Calculated properties

Si3N4 on the polar faces of GaN, N atom (bonded to 1 H at 1.02 Å and 2 Si at 1.72 to 1.75 Å; 2.5 Å from the defect's centre; 2.6 Å into the amorphous Si3N4 from the interface at the Ga face (0001) of GaN) at an N dangling bond (backed by two Si and one Ga) (charge 0; spin moment 1 μB; 1.1 Å into the amorphous Si3N4 from the interface at the Ga face (0001) of GaN) in a stack by HSE06 ΔSCF (remark: atoms' shifts narrowly missed their lab check; one small model of the interface; the mean of any spin-split line; includes this model's interface dipole) → N 1s XPS chemical shift relative to the average binding energy inside defect-free GaN 0.35 eV
Mg4 cluster on Al(111), adsorption only, no surface reaction by RPBE (remark: the same calculation in r2SCAN+rVV10 missed its lab check) → total energy difference, heaped or upright configuration minus flat-lying configuration 0.63 eV
Bi adatom at a close-packed Pt(100) step by transition-state theory on RPBE with r²SCAN+rVV10's prefactor (remark: the same calculation in r2SCAN+rVV10 missed its lab check on barriers) → hopping rate per path along the step edge, at its foot, at 25 °C 26000 s⁻¹, hopping rate per path along the step edge, at its foot, at 100 °C 1e+06 s⁻¹, hopping rate per path along the step edge, at its foot, at 250 °C 6.6e+07 s⁻¹, hopping rate per path along the step edge, at its foot, at 400 °C 6.6e+08 s⁻¹
a shorted capacitor of tetragonal (P4mm) BaTiO3 (001) on SrO-ended SrRuO3(001) and under SrO-ended SrMoO3(001), 17 cation planes thick, ending in TiO2, cubic perovskite SrRuO3 and cubic perovskite SrMoO3 strained to fit the film, abrupt single-domain model, polarized away from the top interface, reached by spontaneous reversal from the opposite polarity, planes counted from the interface that the polarization points away from by r²SCAN+rVV10 (remark: not checked against measurements) → N(E_F) in cation plane 13 0.00031 per eV per cation, N(E_F) in cation plane 14 3e-05 per eV per cation, N(E_F) in cation plane 15 0.0043 per eV per cation, N(E_F) in cation plane 16 0.0013 per eV per cation, N(E_F) in cation plane 17 0.076 per eV per cation
interstitial B in amorphous Ru70Ta30, initial guess: largest voids, structure relaxed, mean across sites by RPBE on r²SCAN geometries (remark: the same calculation in r2SCAN missed its lab check; a learned potential made the glass; single hops understate the barrier to diffusion) → activation energy of the lowest-barrier elementary jump 1.01 eV
acid ionization [Pb(C2O4)(H2O)2](aq) ⇌ H⁺(aq) + [Pb(C2O4)(OH)(H2O)]⁻(aq), ligand, in any protonation state: oxalate by ωB97M-V/C-PCM//B3LYP-D4 with no outer waters and a literature proton hydration energy (remark: the same calculation in ωB97M-V/SMD missed its lab check) → acidity constant pK_a at 25 °C 6.4
a-HfO2 with OH coverage of 6.7 nm⁻², Cl atom (in Cl2Hf; bonded to Hf, and to Hf of the surface) of the adsorbed product of the step O-H* + O-HfCl3* → (O)2HfCl2* + HCl (earlier: HfCl4 binds at O-H and loses Cl as HCl), adsorbate coverage of 0.84 per nm² by r²SCAN ΔSCF on r²SCAN+rVV10 geometries (remark: its lab check passed, but had no case like this; one small patch, and a learned potential made the glass; the product may have lower forms) → Cl 2p3/2 binding energy (referenced to the vacuum level of the adsorbate-free surface, calibrated to one measured line) 203.15 eV
amorphous indium-gallium oxide (1:5 In:Ga), Ga atom (bonded to 4 O; to 5 O without the defect; 2.19 Å from the defect) at an O vacancy with one H 3.0 Å away (charge -1; as H on metal; the missing O was bonded to 3 Ga; the metals nearest to the vacant site are Ga at 1.4 Å, Ga at 1.7 Å, Ga at 2.2 Å, Ga at 3.5 Å and Ga at 3.5 Å) by LAK on r²SCAN geometries (remark: such values missed their lab check; a learned potential made the glass; metals trap two of the electrons, and in HSE06 such forms are almost never as stable as charge +1; includes a lasting rearrangement of the glass) → NQCC C_Q for Ga-71 16.5 MHz
HfF4(-111), reaction Hf* + 4 F* + 3 Hhfac(g) → Hf vacancy + HfF(hfac)3(g) + 3 HF(g) at a top Hf atom (originally bonded to 6 F), surface unit cell of 1.78 nm² by HSE06-D3(BJ)//r²SCAN+rVV10 (remark: r2SCAN+rVV10 missed its lab check on which materials etch) → overall reaction energy per atom removed 2.33 eV
4H-SiC, Be-for-C substitution, 4H polytype, charge -1, C1 but nearly C3v symmetry, local vibrational mode: the only one, in a phonon gap by PBEsol at r²SCAN's lattice (remark: its lab check passed, but had no case like this) → harmonic frequency 646 cm^-1
aqueous [Au(C5H7O2)(OH)]⁻ ion, linear, singlet, ligand bound by 1 C; ligand, in any protonation state: acetylacetonate by ωB97M-V/SMD//B3LYP-D4 with no outer waters → intrinsic atomic orbital (IAO) charge of the Au atom 0.45 e, intrinsic atomic orbital charge on the acetylacetonate ligand -0.72 e, hydroxo ligand charge q(OH) from IAO population analysis -0.73 e, partial charge on the most positive H atom from intrinsic atomic orbital analysis 0.373 e
splitting of surface-bound Mo(NH2)(PF3) into surface-bound Mo(NH)(PF3) and one hydrogen adatom on the (001) face of beta-Mo2N terminated by molybdenum and nitrogen by harmonic transition-state theory on r²SCAN+rVV10//rev-vdW-DF2 (remark: the same calculation in rev-vdW-DF2 missed its lab check on barriers) → lg(k_fwd/s⁻¹) at 200 °C 1.5, lg(k_fwd/s⁻¹) at 300 °C 3.4, lg(k_fwd/s⁻¹) at 400 °C 4.7